We ran MACE-MPA-0 (machine-learned potential) on Mg7MnAs4 [No. 111] (at p = 1 GPa) (remark: doubtful: it relaxed to a cell whose proportions differ from the given one's by over 8%) and found that its average volume per atom is 22.2 A^3/atom.

We ran revPBE on BaSrTi2O6 [No. 123] (remark: doubtful) and found that its harmonic average of the effective mass of holes over crystal directions is 1.156 m0.

We ran HSE06@PBE on a sheet of HfZrO3Te (+2% uniaxial strain along the shortest lattice vector) and found that its calculated smallest direct gap is 1.551 eV.

We ran PET-OMat-S (machine-learned potential) on RhCo6 [No. 63] (remark: without LO-TO splitting) and found that its highest Γ-point phonon frequency is 324 cm⁻¹.

When TiCo2Al [No. 123] is calculated with SevenNet-l3i5 (machine-learned potential), the average volume per atom is 12.2 A^3/atom.

When KCo2Mg9 [No. 191] is calculated with LAK, the electronic DOS in a window of about ±0.4 eV centered on the Fermi energy is 0.574 states/eV per atom, the spin polarization near the Fermi level is -21.07 % and the maximum site-projected spin moment is 1.552 μB.

We ran mBJ on GaAlO3 [No. 8] (ε_biax = -2% in the (001) plane) and found that its electron effective mass is 0.40 m0.

When CaF2-type CoSi2 (ε_biax = -0.8% in the (001) plane) is calculated with r2SCAN, the lowest ω_opt(Γ) (< 0 if imaginary) is 331.3 cm⁻¹.

When LiZnC12 [No. 191] is calculated with PET-MAD-S 1.6 (machine-learned potential), the average volume per atom is 12.4 A^3/atom.

We ran HSE06@PBE on AlTaO4 [No. 88] and found that its calculated VBM–CBM gap is 5.53 eV.

We ran LDA on CuPt-ordered InAlP2 and found that its average volume per atom is 22.6 A^3/atom.

We ran MACE-MPA-0 (machine-learned potential) on CdMgSe2 [No. 156] and found that its formation energy is -0.95 eV per atom.

We ran r2SCAN+rVV10 on PbSnO2Te [No. 107] and found that its average volume per atom is 19.5 A^3/atom.

When W3Mo2 [No. 69] is calculated with PBE, the electronic DOS in a window of about ±0.2 eV centered on the Fermi energy is 0.510 states/eV per atom.

When TiNb2N3 [P-3m1] is calculated with PBEsol, the formation energy is -1.44 eV per atom.

We ran PET-MAD-S 1.6 (machine-learned potential) on In2AlP2As [P3m1] and found that its VRH shear modulus G is 32.71 GPa, its E_Hill is 84.16 GPa, its c11 is 113.8 GPa, its c12 is 44.45 GPa, its c13 is 36.15 GPa and its c33 is 130.5 GPa.

We ran SevenNet-0 (machine-learned potential) on TiV3O8 [No. 10] (ε_biax = +0.5% in the (001) plane) and found that its strain energy per atom is 0.354 meV/atom and its direction-averaged in-plane stress σ_ip (positive for tension) is 1.091 GPa.

When NaBiO3 [No. 161] is calculated with MACE-MPA-0+D3(BJ) (machine-learned potential) (remark: without LO-TO splitting), the highest Γ-point phonon frequency is 671 cm⁻¹.

When Pd2Na [No. 194] is calculated with PBE, the electronic DOS in a window of about ±0.4 eV centered on the Fermi energy is 0.631 states/eV per atom.

When a sheet of Sb4Se3Te3 is calculated with LAK (remark: doubtful), the EA is 3.96 eV.

When SnZnO2 [P4mm] is calculated with r2SCAN+rVV10, the electron effective mass is 0.52 m0.

We ran rev-vdW-DF2 on Ga2B2N3As [No. 187] and found that its formation energy is 0.27 eV per atom.

When TaNbAsP [No. 25] (ε_[010] = -1.6%, uniaxial) is calculated with PBEsol, the distance from P to its farthest first-shell neighbor is 2.540 Å and the ⟨ε_⊥⟩ is 0.600 %.

When SnSi2CGe2 [No. 156] (at p = 8 GPa) is calculated with LDA, the calculated VBM–CBM gap is 0.00 eV.